{"compound": "L10 PtNi", "space_group": "P4/mmm, No. 123", "system": "dilute limit of S doping", "method": "r2SCAN", "remark": "it replaces Pt", "heat of solution at saturation [eV]": 2.06, "change of volume [Å³ per solute atom]": 0.5, "solute moment [μB]": 0.1}
{"compound": "type-I clathrate Ba₄Si₂₃", "system": "dilute limit of As doping", "method": "r2SCAN", "remark": "it replaces Ba", "heat of solution at saturation [eV]": 0.76, "change of volume [Å³ per solute atom]": -11.4}
{"compound": "BaNi₂Ge₂ (barium nickel germanide)", "space_group": "Pnma, No. 62", "system": "dilute limit of Co doping", "method": "r2SCAN", "remark": "it replaces Ni", "heat of solution at saturation [eV]": 0.23, "change of volume [Å³ per solute atom]": 1.2}
{"compound": "L12 AlCu₃", "system": "dilute limit of Sn doping", "method": "r2SCAN", "remark": "it replaces Al", "heat of solution at saturation [eV]": 0.61, "change of volume [Å³ per solute atom]": 7.8}
{"compound": "CoSn intermetallic", "space_group": "P6/mmm, No. 191", "system": "dilute limit of Mn doping", "method": "r2SCAN", "remark": "it replaces Co", "heat of solution at saturation [eV]": 0.26, "change of volume [Å³ per solute atom]": 3.7, "solute moment [μB]": 3.2}
{"compound": "ruthenium oxide", "space_group": "P4₂/mnm, No. 136", "system": "dilute Nb replacing Ru (Nb_Ru)", "method": "r2SCAN", "heat of solution at saturation [eV]": 0.28, "change of volume [Å³ per solute atom]": 4.6}
{"compound": "ScZrN₂ (scandium zirconium nitride)", "space_group": "P4/mmm, No. 123", "system": "dilute limit of In doping", "method": "r2SCAN", "remark": "it replaces Sc", "heat of solution at saturation [eV]": 2.01, "change of volume [Å³ per solute atom]": 2.9}
{"compound": "BaAu₂ intermetallic", "space_group": "P6/mmm, No. 191", "system": "dilute limit of Sr doping", "method": "r2SCAN", "remark": "it replaces Ba", "heat of solution at saturation [eV]": 0.10, "change of volume [Å³ per solute atom]": -7.3}
{"compound": "antiperovskite SnMn₃N", "system": "dilute limit of Si doping", "method": "r2SCAN", "remark": "it replaces Sn", "heat of solution at saturation [eV]": 1.19, "change of volume [Å³ per solute atom]": -8.7}
{"compound": "tetragonal diplatinum silicide", "system": "dilute limit of V doping", "method": "r2SCAN", "remark": "it replaces Si", "heat of solution at saturation [eV]": 0.89, "change of volume [Å³ per solute atom]": 4.0, "solute moment [μB]": 1.2}
{"compound": "V2GaC", "space_group": "P63/mmc", "system": "dilute As solute", "method": "r2SCAN", "remark": "it replaces Ga", "heat of solution at saturation [eV]": 0.39, "change of volume [Å³ per solute atom]": -0.8}
{"compound": "tetragonal iron hemiboride", "system": "dilute limit of Cr doping", "method": "r2SCAN", "remark": "it replaces Fe", "heat of solution at saturation [eV]": 0.67, "change of volume [Å³ per solute atom]": 0.3, "solute moment [μB]": 0.6}
{"compound": "Sr2Cu2O5", "space_group": "Pbam", "system": "dilute Zr solute", "method": "r2SCAN", "remark": "it replaces Sr", "heat of solution at saturation [eV]": 0.41, "change of volume [Å³ per solute atom]": -4.5}
{"compound": "ordered TiGe₁.₅Si₀.₅", "space_group": "C222₁, No. 20", "system": "dilute limit of Nb doping", "method": "r2SCAN", "remark": "it replaces Ti", "heat of solution at saturation [eV]": -0.07, "change of volume [Å³ per solute atom]": 1.2}
{"compound": "L10 IrMn", "space_group": "P4/mmm, No. 123", "system": "dilute limit of Pt doping", "method": "r2SCAN", "remark": "it replaces Ir", "heat of solution at saturation [eV]": 0.28, "change of volume [Å³ per solute atom]": 2.1}
{"compound": "WCo₇ intermetallic", "space_group": "P-6m2, No. 187", "system": "dilute limit of Fe doping", "method": "r2SCAN", "remark": "it replaces W", "heat of solution at saturation [eV]": -0.49, "change of volume [Å³ per solute atom]": -1.2, "solute moment [μB]": 2.9}
{"compound": "V₃B₂ (vanadium boride)", "space_group": "P4/mbm, No. 127", "system": "dilute limit of Fe doping", "method": "r2SCAN", "remark": "it replaces V", "heat of solution at saturation [eV]": 0.39, "change of volume [Å³ per solute atom]": -2.2, "solute moment [μB]": 2.0}
{"compound": "CrGe", "space_group": "P213", "system": "dilute Se solute", "method": "r2SCAN", "remark": "it replaces Ge", "heat of solution at saturation [eV]": 1.40, "change of volume [Å³ per solute atom]": 6.6}
{"compound": "L12 scandium trialuminide", "system": "dilute limit of Pd doping", "method": "r2SCAN", "remark": "it replaces Al", "heat of solution at saturation [eV]": 0.08, "change of volume [Å³ per solute atom]": -1.3}
{"compound": "rock salt hafnium(III) nitride", "space_group": "Fm-3m, No. 225", "system": "dilute Sc replacing Hf (Sc_Hf)", "method": "r2SCAN", "heat of solution at saturation [eV]": 0.03, "change of volume [Å³ per solute atom]": -0.6}
{"compound": "C15 Co₂Ta", "system": "dilute limit of V doping", "method": "r2SCAN", "remark": "it replaces Ta", "heat of solution at saturation [eV]": 0.03, "change of volume [Å³ per solute atom]": -3.1, "solute moment [μB]": 1.6}
{"compound": "C14 Laves phase Fe₂Ti", "space_group": "P6₃/mmc, No. 194", "system": "dilute limit of Cu doping", "method": "r2SCAN", "remark": "it replaces Fe", "heat of solution at saturation [eV]": 0.42, "change of volume [Å³ per solute atom]": -0.5}
{"compound": "Sc₅S₆ (scandium sulfide)", "space_group": "C2/m, No. 12", "system": "dilute limit of Si doping", "method": "r2SCAN", "remark": "it replaces S", "heat of solution at saturation [eV]": 0.73, "change of volume [Å³ per solute atom]": 6.2}
{"compound": "CoB", "space_group": "Pnma", "system": "dilute Cu solute", "method": "r2SCAN", "remark": "it replaces Co", "heat of solution at saturation [eV]": 0.60, "change of volume [Å³ per solute atom]": 1.9}